| Compound | Symmetry | Case | Method | Remark | Result |
|---|---|---|---|---|---|
| wurtzite gallium mononitride | - | silicon replacing gallium, charge +1, atom: N with 1 Si at 1.78 Å and 3 Ga at 2.01 to 2.02 Å, 1.8 Å from the defect | HSE06 ΔSCF on r2SCAN geometries | such values missed their lab check | E_B(N 1s) − E_B(N 1s, perfect crystal) 0.89 eV |
| elemental silicon-I | - | complex of a substitutional nitrogen impurity and carbon at an interstitial site, charge +1, atom: N with 3 Si at 1.70 to 1.80 Å, part of the defect | HSE06 ΔSCF on r2SCAN geometries | such values missed their lab check; one k-point can split like atoms by about 0.3 eV | N 1s core-level binding energy shift relative to substitutional N on the Si site in charge state -1 0.84 eV |
| quartz (silicon(IV) oxide) | P3_221 | nitrogen at an interstitial site, charge -1, atom: N with 1 O at 1.46 Å and 2 Si at 1.70 Å, part of the defect | r2SCAN ΔSCF | such values missed their lab check | N 1s core-level binding energy shift relative to substitutional N on the O site in charge state -1 3.48 eV; initial-state contribution to the N 1s core-level shift relative to substitutional N on the O site in charge state -1 3.41 eV; final-state component of the N 1s CLS (vs. N_O with q = -1) 0.07 eV |
| hydroxylated monoclinic HfO2(-111), with 2.3 terminal OH and 2.3 bridging OH per nm² | - | N atom (bonded to 2 C and Hf; accepting an H bond from O; one of 2 alike) of intact adsorbed HfCp(NMe2)3, coverage 0.76 per nm² | PBEsol ΔSCF on r2SCAN+rVV10 geometries | not checked against measurements | binding-energy shift of the N 1s photoelectron line from that of N with 2 C and one Hf as bonded neighbours in the gaseous HfCp(NMe2)3 precursor 0.11 eV |
| β-Si3N4 (0001) facet functionalized with NH2 at 6.0/nm² and NH at 6.0/nm² | - | N atom (in Cl3H3MoN2; bonded to H, N and Mo) of the adsorbed product of the step N-MoCl4* + N2H4 → N-MoCl3(NHNH2)* + HCl (earlier: MoCl5 binds at N-H and loses Cl as HCl), adsorbed at an areal density of 0.67/nm² | PBEsol ΔSCF on r2SCAN+rVV10 geometries | not checked against measurements; the product may have lower forms | N 1s BE shift (reference: N attached to N and 2 H in N2H4 vapor) -3.69 eV |
| O-covered Mo(110) (0.50 ML, threefold sites, 2×1) | - | N atom (bonded to 3 C; one of 2 alike) of intact adsorbed 1,3-dimethylimidazol-2-ylidene, adsorbed at an areal density of 0.89/nm² | RPBE ΔSCF on r2SCAN+rVV10 geometries | not checked against measurements | core-level N 1s binding-energy shift (relative to N bonded to 3 C in gaseous IMe, after adding the adsorbate-free surface's work function) -0.18 eV |
| pristine Rh(111) | - | N atom (bonded to H and 2 C, and to Rh of the surface) of intact adsorbed pyrrole, adsorbed at an areal density of 1.01/nm² | RPBE ΔSCF on r2SCAN+rVV10 geometries | not checked against measurements | core-level N 1s binding-energy shift (relative to N bonded to H and 2 C in gaseous pyrrole, after adding the adsorbate-free surface's work function) -0.90 eV |
| SiO2 on polar GaN surfaces | - | N atom (bonded to 1 Si at 1.84 Å and 3 Ga at 1.97 to 2.06 Å; 2.4 Å from the defect's centre; 0.3 Å into the GaN from the interface at the N face (000-1) of GaN) at interstitial H (charge -1; 2.0 Å into the GaN from the interface at the N face (000-1) of GaN) in a stack | PBEsol ΔSCF on HSE06 geometries | atoms' shifts narrowly missed their lab check; one small model of the interface | shift in the nitrogen 1s core-electron binding energy from its mean inside the pristine GaN -0.50 eV; N 1s initial-state shift with respect to the average binding energy in the interior of the GaN without the defect -0.61 eV; core-hole screening term in the nitrogen 1s photoemission shift from the mean line inside the GaN before the defect is introduced 0.11 eV |
| h-BN | P63/mmc | interstitial H, at the measured lattice, charge -1, atom: N with 3 B at 1.42 to 1.54 Å, 2.2 Å from the defect | PBEsol ΔSCF on r2SCAN geometries | such values missed their lab check | E_B(N 1s) − E_B(N 1s, perfect crystal) -1.88 eV |
| Ru(0001)-(2×2) with 0.25 ML of O in hcp sites | - | N atom (bonded to 3 C, and to Ru of the surface) of intact adsorbed NMe3, adsorbed at an areal density of 0.99/nm² | PBEsol ΔSCF on r2SCAN+rVV10 geometries | not checked against measurements | core-level N 1s binding-energy shift (relative to N bonded to 3 C in gaseous NMe3, after adding the adsorbate-free surface's work function) 0.27 eV |
| bare, unpassivated NiSi(010) (space group No. 62, Pnma setting, b shortest) | - | N atom (bonded to 2 Si and 2 Ni of the surface) of reacted NO (split into N (on Ni and Si) and O (on Si)), adsorbed at an areal density of 0.89/nm² | RPBE ΔSCF on r2SCAN+rVV10 geometries | not checked against measurements; the thin slab distorts; the surface is metastable, as it has a lower form; other products may be lower | N 1s CLS relative to N coordinated to 3 H in an isolated NH3 molecule, with the pre-adsorption surface work function added -4.36 eV |
| pristine RuAl (110) facet | - | N atom (bonded to 2 C and Ta; one of 3 alike) of intact adsorbed Ta(NMe2)5, adsorbed at an areal density of 1.00/nm² | RPBE ΔSCF on r2SCAN+rVV10 geometries | not checked against measurements; at best metastable, as a reacted form is lower | core-level N 1s binding-energy shift (relative to N bonded to 2 C and Ta in gaseous Ta(NMe2)5, 1.45, 1.45 and 2.04 Å from its heavy neighbours, after adding the adsorbate-free surface's work function) -0.30 eV |